compound & symmetry & functional & V–V nearest-neighbor distance [Å] & NN V–Mo separation [Å] & NN V–Mn separation [Å] \\
\hline
V$_{6}$Mo$_{2}$Mn & C2/m & r2SCAN & 2.52 & 2.53 & 2.54 \\